Simulation summary

optB86b-vdW predicts that 6-layer WSe2 in the AbA–BcB–CaC–AbA–BcB–AbA stacking order (bottom to top) (stacking order: bottom → top, anions: uppercase) (remark: not checked against measurements) has an avg. ESP at layer 2 atoms minus avg. ESP at layer 1 atoms (bottom-up numbering) of -41.0 mV, an avg. ESP at layer 3 atoms minus avg. ESP at layer 2 atoms (bottom-up numbering) of -50.6 mV, an avg. ESP at layer 4 atoms minus avg. ESP at layer 3 atoms (bottom-up numbering) of -50.5 mV, an avg. ESP at layer 5 atoms minus avg. ESP at layer 4 atoms (bottom-up numbering) of -48.8 mV and an avg. ESP at layer 6 atoms minus avg. ESP at layer 5 atoms (bottom-up numbering) of 39.1 mV. rev-vdW-DF2 gives a 6-layer stack of BN in Ab Bc Ab Bc Ca Bc stacking (stacking order: bottom → top, anions: uppercase) (remark: not checked against measurements) an avg. ESP at layer 2 atoms minus avg. ESP at layer 1 atoms (bottom-up numbering) of 157.0 mV, an avg. ESP at layer 3 atoms minus avg. ESP at layer 2 atoms (bottom-up numbering) of -128.8 mV, an avg. ESP at layer 4 atoms minus avg. ESP at layer 3 atoms (bottom-up numbering) of 136.7 mV, an avg. ESP at layer 5 atoms minus avg. ESP at layer 4 atoms (bottom-up numbering) of 133.9 mV and an avg. ESP at layer 6 atoms minus avg. ESP at layer 5 atoms (bottom-up numbering) of -157.1 mV. r²SCAN+rVV10 gives 6-layer MoS2 in AbA BcB CaC BcB CaC AbA stacking (stacking order: bottom → top, anions: uppercase) (remark: not checked against measurements) an avg. ESP at layer 2 atoms minus avg. ESP at layer 1 atoms (bottom-up numbering) of -46.8 mV, a number of electrons transferred per unit area from layer 1 to layer 2 above it of 1.67 ×10¹² cm⁻², an avg. ESP at layer 3 atoms minus avg. ESP at layer 2 atoms (bottom-up numbering) of -54.7 mV, a number of electrons transferred per unit area from layer 2 to layer 3 above it of 1.77 ×10¹² cm⁻², an avg. ESP at layer 4 atoms minus avg. ESP at layer 3 atoms (bottom-up numbering) of 54.2 mV and a number of electrons transferred per unit area from layer 3 to layer 4 above it of -1.80 ×10¹² cm⁻². HSE06 on r²SCAN+rVV10 geometries predicts that 4L GaSe (AbbA/BccB/AbbA/BaaB) (stacking order: bottom → top, anions: uppercase) (remark: not checked against measurements) has an avg. ESP at layer 2 atoms minus avg. ESP at layer 1 atoms (bottom-up numbering) of -7.8 mV, an avg. ESP at layer 3 atoms minus avg. ESP at layer 2 atoms (bottom-up numbering) of 16.0 mV and an avg. ESP at layer 4 atoms minus avg. ESP at layer 3 atoms (bottom-up numbering) of -8.6 mV. rev-vdW-DF2 with spin-orbit coupling predicts that a 5-layer stack of H-MoTe2 in AbA CaC AbA BcB CaC stacking (sites lettered from the bottom, anions in capitals) (remark: not checked against measurements) has an avg. ESP at layer 2 atoms minus avg. ESP at layer 1 atoms (bottom-up numbering) of 62.4 mV, an avg. ESP at layer 3 atoms minus avg. ESP at layer 2 atoms (bottom-up numbering) of -56.3 mV, an avg. ESP at layer 4 atoms minus avg. ESP at layer 3 atoms (bottom-up numbering) of -59.5 mV and an avg. ESP at layer 5 atoms minus avg. ESP at layer 4 atoms (bottom-up numbering) of -65.6 mV. HSE06 on r²SCAN+rVV10 geometries gives 6-layer WS2 in AbA BcB CaC BcB CaC AbA stacking (stacking order: bottom → top, anions: uppercase) (remark: not checked against measurements) an avg. ESP at layer 2 atoms minus avg. ESP at layer 1 atoms (bottom-up numbering) of -41.6 mV, an avg. ESP at layer 3 atoms minus avg. ESP at layer 2 atoms (bottom-up numbering) of -48.8 mV, an avg. ESP at layer 4 atoms minus avg. ESP at layer 3 atoms (bottom-up numbering) of 48.9 mV, an avg. ESP at layer 5 atoms minus avg. ESP at layer 4 atoms (bottom-up numbering) of -49.5 mV and an avg. ESP at layer 6 atoms minus avg. ESP at layer 5 atoms (bottom-up numbering) of -54.4 mV. rev-vdW-DF2 with spin-orbit coupling predicts that a 3-layer stack of α-In2Se3-type In2S3 (fourfold side down) in AbBcA BcCaB CaAbC stacking (stacking order: bottom → top, anions: uppercase) (remark: not checked against measurements; rough, as the gap is nearly or fully closed) has an avg. ESP at layer 2 atoms minus avg. ESP at layer 1 atoms (bottom-up numbering) of -746.6 mV and an avg. ESP at layer 3 atoms minus avg. ESP at layer 2 atoms (bottom-up numbering) of -721.8 mV.